We ran r²SCAN on La2RuLi3 (R-3m, rhombohedral) and found that its density of states within about 0.2 eV of the Fermi level is 0.513 states/eV per atom, its Drude plasma energy (mean over directions) is 3.349 eV, its Drude plasma energy (in the basal plane) is 3.122 eV, its Drude plasma energy (along c) is 3.762 eV, its resistivity times mean free path, ρλ (mean over directions) is 21.71 10⁻¹⁶ Ω m² and its resistivity times mean free path, ρλ (in the basal plane) is 24.00 10⁻¹⁶ Ω m².
When Sc4SSe5 (C2/m) is calculated with optB88-vdW, the density of states within about 0.2 eV of the Fermi level is 0.130 states/eV per atom.
When Mg2YAs2 (P-3m1, trigonal) is calculated with PBEsol, the density of states within about 0.2 eV of the Fermi level is 0.337 states/eV per atom, the shear modulus (Hill average) is 38.82 GPa, the Young's modulus (Hill average) is 98.09 GPa, the elastic constant C11 is 112.3 GPa, the elastic constant C12 is 49.39 GPa and the elastic constant C13 is 47.21 GPa.
When MgMnPd4Au2N2 (I4/mmm) is calculated with HSE06 (remark: not the ground state), the density of states within about 0.2 eV of the Fermi level is 0.207 states/eV per atom, the spin polarisation near the Fermi level is -7.75 % and the largest spin moment on one atom is 3.586 μB.
We ran HSE06 on CaC6 (R-3m, rhombohedral) and found that its density of states within about 0.2 eV of the Fermi level is 0.177 states/eV per atom.
When Ti2W2CN (Imm2, orthorhombic) is calculated with PBEsol, the density of states within about 0.2 eV of the Fermi level is 0.647 states/eV per atom, the shear modulus (Hill average) is 104.7 GPa, the Young's modulus (Hill average) is 275.3 GPa, the Drude plasma energy (mean over directions) is 4.341 eV, the resistivity times mean free path, ρλ (mean over directions) is 10.15 10⁻¹⁶ Ω m² and the Poisson's ratio (Hill average) is 0.315.
When TiCo3Ga4 (P4/mmm, tetragonal) (on the lattice of MnCo3Ga4) is calculated with PBEsol, the density of states within about 0.2 eV of the Fermi level is 0.496 states/eV per atom.
When PtAg (R-3m, rhombohedral) (on the lattice of PtPd) is calculated with LDA (VWN), the density of states within about 0.2 eV of the Fermi level is 0.383 states/eV per atom and the mean Fermi velocity is 8.557 10⁵ m/s.
We ran r²SCAN+rVV10 on NbRh2Al3 (P4/mmm, tetragonal) and found that its density of states within about 0.2 eV of the Fermi level is 0.361 states/eV per atom.
We ran LDA on CuIn (P6_3/mmc, hexagonal) (+3% uniaxial strain along [1-100], other dimensions held) and found that its density of states within about 0.2 eV of the Fermi level is 0.419 states/eV per atom, its mean Fermi velocity is 10.59 10⁵ m/s, its energy relative to the unstrained cell is 5.868 meV/atom and its uniaxial stress, positive in tension is 3.406 GPa.
When TiSn2Se6 (C2/m) is calculated with rVV10, the density of states within about 0.2 eV of the Fermi level is 0.357 states/eV per atom, the shear modulus (Hill average) is 15.68 GPa, the Young's modulus (Hill average) is 41.19 GPa and the Poisson's ratio (Hill average) is 0.313.
We ran HSE06 on Hf4RhCu (P4/mmm) and found that its density of states within about 0.2 eV of the Fermi level is 0.452 states/eV per atom.